{"compound": "monoclinic BrCuI2", "space_group": "P2_1/m", "method": "DFT (r2SCAN)", "mean nearest-neighbour (NN) distance of bromine for a coordination number of 2 [Å]": 2.481}
{"compound": "triclinic ordered SrPb2O2Br1.5Cl0.5", "space_group": "P1", "method": "r2SCAN+rVV10", "mean nearest-neighbour (NN) distance of bromine for a coordination number of 2 [Å]": 3.020}
{"compound": "orthorhombic BrCl2Li2Rb", "space_group": "Immm", "method": "hybrid DFT (HSE06)", "mean nearest-neighbour (NN) distance of bromine for a coordination number of 2 [Å]": 2.584}
{"compound": "KMgSbBr5Cl", "space_group": "P1", "method": "hybrid DFT (HSE06)", "mean nearest-neighbour (NN) distance of bromine for a coordination number of 2 [Å]": 2.750}